DFT results

According to transition-state theory on RPBE//r²SCAN+rVV10, the reaction O-SiMe2(NMe2)* + H → O-SiMe(NMe2)(CH2)* + H2 (hydrogen abstraction by a radical; following O-H* + SiMe2(NMe2)2 → O-SiMe2(NMe2)* + HNMe2; the grafted Si is bonded to one O of the surface) on hydroxylated α-cristobalite SiO2(101) with 4.9 single silanols per nm² (lateral cell area of 1.63 nm²) (remark: not checked against measurements) has a log10 r (r in s⁻¹ per free site), from the gas phase at 1 Torr and 100 °C of 2.3, a log10 r (r in s⁻¹ per free site), from the gas phase at 1 Torr and 200 °C of 3.0, a log10 r (r in s⁻¹ per free site), from the gas phase at 1 Torr and 300 °C of 3.4 and a log10 r (r in s⁻¹ per free site), from the gas phase at 1 Torr and 400 °C of 3.7.

At the transition-state theory on ωB97M-V//r²SCAN+rVV10 level, the reaction SiH4(g) + H* → SiH3* + H2(g) (exchange with a surface group; the molecule's Si atom gives one of its own H atoms to the leaving group, and takes the surface's) at a surface Si atom on H-covered Si(001)-2×1 (lateral cell area of 2.36 nm²) (remark: not checked against measurements) shows a log10 r (r in s⁻¹ per free site), from the gas phase at 1 Torr and 400 °C of -11.9, a log10 r (r in s⁻¹ per free site), from the gas phase at 1 Torr and 600 °C of -7.8, a log10 r (r in s⁻¹ per free site), from the gas phase at 1 Torr and 800 °C of -5.2, a log10 r (r in s⁻¹ per free site), from the gas phase at 1 Torr and 1000 °C of -3.4, a log10[k(400 °C)/s⁻¹], starting from the adsorbed state of -4.8 and a log10[k(600 °C)/s⁻¹], starting from the adsorbed state of -0.5.

At the transition-state theory on HSE06-D3(BJ)//r²SCAN+rVV10 level, the reaction SiH2Cl2(g) → SiHCl2* + H* (dissociative adsorption) at neighbouring atoms of two dimers in one row (bare Ge and bare Ge) on clean Ge(001)-2×1 (2.56 nm² cell) (remark: r2SCAN+rVV10 missed its lab check on barriers) shows a log10 r (r in s⁻¹ per free site), from the gas phase at 1 Torr and 300 °C of 1.5, a log10 r (r in s⁻¹ per free site), from the gas phase at 1 Torr and 400 °C of 1.5, a log10 r (r in s⁻¹ per free site), from the gas phase at 1 Torr and 500 °C of 1.4, a log10[k(300 °C)/s⁻¹], starting from the adsorbed state of 6.9, a log10[k(400 °C)/s⁻¹], starting from the adsorbed state of 7.7 and a log10[k(500 °C)/s⁻¹], starting from the adsorbed state of 8.3.

At the transition-state theory on r²SCAN+rVV10 level, the etch step (*N)2(*NH)Si(OH) + HF(g) → (*N)2SiF(OH)···*NH2 (HF adding across the Si-N back bond (to *NH)) on β-Si3N4(0001) slab capped with 6.0 NH2/nm² and 6.0 NH/nm² (1.50 nm² slab model) (remark: this method missed its lab check on barriers; a higher saddle may lie on the way) shows a log₁₀ of the barrier-crossing rate (s⁻¹ per free site) from the gas phase at 250 °C and 1 Torr of -3.5, a log₁₀ of the barrier-crossing rate (s⁻¹ per free site) from the gas phase at 600 °C and 1 Torr of -1.1, a log base 10 of the per-second reaction rate constant of the adsorbed species at 25 °C of -9.8, a log base 10 of the per-second reaction rate constant of the adsorbed species at 250 °C of -0.4 and a log base 10 of the per-second reaction rate constant of the adsorbed species at 600 °C of 4.6.